First-principles data

1. SnSi₂Ge₃ in P3m1, No. 156, [0001] axis strained uniaxially by -1%: optB88-vdW computed band gap Eg 0.00 eV
2. NaZnAs in P4/nmm: HSEsol computed band gap Eg 1.20 eV